Calculated properties

We ran r²SCAN+rVV10 on the ligand transfer F* + CH3OH → OCH3* + HF, which hands OCH3 to a top Zr atom (originally bonded to 6 F) on (100) crystal plane of beta-phase ZrF4, as a surface (in-plane supercell area: 1.54 nm2) (remark: not checked against measurements) and found that its adsorption energy before reaction (negative if bound) is -1.55 eV, its reaction energy (from the separated reactants to the separated products) is -0.05 eV, its reaction energy (from the separated reactants to the adsorbed products, before desorption) is -0.47 eV and its desorption energy of the gaseous product is 0.43 eV.
When the reaction Si-N-H* + AlMe3 → Si-N-AlMe2* + CH4 (next cycle's ligand exchange; following N-H* + SiCl4 → N-SiCl3* + HCl and then N-SiCl3* + NH3 → N-SiCl2(NH2)* + HCl and then N-SiCl2(NH2)* + NH3 → N-SiCl(NH2)2* + HCl and then N-SiCl(NH2)2* + NH3 → N-Si(NH2)3* + HCl; the grafted Si is bonded to one NH of the surface) on β-Si3N4(0001) surface with 6.0 NH2/nm² and 6.0 NH/nm² (computational cell spanning 1.50 nm^2) is calculated with HSE06-D3(BJ)//r²SCAN+rVV10 with a CCSD(T) cluster correction (remark: not checked against measurements), the adsorption energy before reaction (negative if bound) is -1.61 eV, the reaction energy (from the separated reactants to the separated products) is -2.16 eV, the reaction energy (from the separated reactants to the adsorbed products, before desorption) is -2.27 eV and the desorption energy of the gaseous product is 0.11 eV.
We ran HSE06-D3(BJ)//r²SCAN+rVV10 with a ωB97M-V cluster correction on the reaction Zn-O-H* + ZrCl4 → Zn-O-ZrCl3* + HCl (next cycle's ligand exchange; following O-H* + ZnMe2 → O-ZnMe* + CH4 and then O-ZnMe* + H2O → O-Zn(OH)* + CH4; the grafted Zn is bonded to one O and one OH of the surface) on α-cristobalite SiO2(101) with a single-silanol density of 4.9 nm⁻² (computational cell spanning 1.63 nm^2) (remark: not checked against measurements) and found that its adsorption energy before reaction (negative if bound) is -2.14 eV, its reaction energy (from the separated reactants to the separated products) is -0.64 eV, its reaction energy (from the separated reactants to the adsorbed products, before desorption) is -1.06 eV and its desorption energy of the gaseous product is 0.42 eV.
When the reaction GeH4(g) → GeH3* + H* (dissociative adsorption; GeH3 goes to the N atom and H to the In atom) at two top atoms that face each other across a trough (bare In and bare N) on bare InN(10-10) surface (1.61 nm² simulation cell) is calculated with HSE06-D3(BJ)//r²SCAN+rVV10 (remark: not checked against measurements), the adsorption energy before reaction (negative if bound) is -0.54 eV and the reaction energy (from the separated reactants to the product) is -1.68 eV.
We ran rev-vdW-DF2//r²SCAN+rVV10 on the reaction PH3(g) → PH2* + H* (dissociative adsorption; PH2 goes to the Al atom and H to the N atom) at two top atoms that face each other across a trough (bare Al and bare N) on clean (10-10) surface of AlN (computational cell spanning 1.23 nm^2) (remark: not checked against measurements) and found that its adsorption energy before reaction (negative if bound) is -1.08 eV and its reaction energy (from the separated reactants to the product) is -1.73 eV.
When the reaction TaCl5 → TaCl4* + Cl* (dissociative adsorption) on bare silicon (100) surface with p(2×2) buckled dimers (computational cell spanning 1.18 nm^2) is calculated with r²SCAN+rVV10 (remark: not checked against measurements), the adsorption energy before reaction (negative if bound) is -1.30 eV, the reaction energy (from the separated reactants to the product) is -2.41 eV and the reaction energy (from the separated reactants to the product, at the best site found) is -2.46 eV.
We ran RPBE//r²SCAN+rVV10 on the reaction PH2C(CH3)3(g) → PH2* + C(CH3)3* (dissociative adsorption; PH2 goes to the Ge rest atom and C(CH3)3 to the Ge adatom) at an adatom and the nearest rest atom (bare Ge and bare Ge) on clean Ge(111) 2×2 surface with Ge adatoms (1.66 nm² simulation cell) (remark: not checked against measurements) and found that its adsorption energy before reaction (negative if bound) is 0.19 eV.
We ran rev-vdW-DF2//r²SCAN+rVV10 on the ligand transfer F* + AlCl3 → Cl* + AlFCl2, which hands Cl to a top In atom (originally bonded to 6 F) on InF3 (01-12) (in-plane supercell area: 1.17 nm2) (remark: not checked against measurements) and found that its adsorption energy before reaction (negative if bound) is -2.22 eV, its reaction energy (from the separated reactants to the separated products) is -0.59 eV, its reaction energy (from the separated reactants to the adsorbed products, before desorption) is -1.75 eV and its desorption energy of the gaseous product is 1.15 eV.
When the reaction O-AlEt2* + O3 → O-AlEt(CH2CH2-OOOH)* (oxidant's insertion; following O-H* + AlEt3 → O-AlEt2* + C2H6; the grafted Al is bonded to one O and one OH of the surface) on hydroxylated α-Al2O3(0001), with 15.3 bridging OH per nm² (1.37 nm² cell) is calculated with HSE06-D3(BJ)//r²SCAN+rVV10 (remark: not checked against measurements; its electronic state is in doubt), the adsorption energy before reaction (negative if bound) is -0.18 eV.
We ran RPBE//r²SCAN+rVV10 on the etch step *ZnF2 + HF(g) → *ZnF2-F + H (on 1 O), where F is shared with Zn and Zn (HF splitting its H-F bond) on fluorinated wurtzite ZnO(0001) (5.6 bridging F nm⁻²) (lateral cell size: 1.08 nm²) (remark: not checked against measurements; the polar slab has an unscreened field) and found that its adsorption energy before reaction (negative if bound) is -0.57 eV and its reaction energy (from the separated reactants to the product) is -0.23 eV.
When the reaction Ga(C2H5)3(g) → Ga(C2H5)2* + C2H5* (dissociative adsorption; Ga(C2H5)2 goes to the P atom and C2H5 to the Ga atom) at the two atoms of one dimer (bare Ga and bare P) on clean GaP(001)-2×4 with mixed dimers (2.36 nm² cell) is calculated with ωB97M-V//r²SCAN+rVV10 (remark: not checked against measurements), the adsorption energy before reaction (negative if bound) is -1.14 eV and the reaction energy (from the separated reactants to the product) is -1.60 eV.
When the etch step CF3I(g) → CF3 (on 1 O and 2 Sr) + I (on 2 Sr), with the surface's Ti-O, Sr-O and Sr-O parted (CF3I breaking its C-I bond) on tetragonal SrTiO3(001) exposing a bare SrO surface plane (in-plane supercell area: 1.21 nm2) is calculated with r²SCAN+rVV10 (remark: not checked against measurements), the adsorption energy before reaction (negative if bound) is -0.95 eV and the reaction energy (from the separated reactants to the product) is -3.68 eV.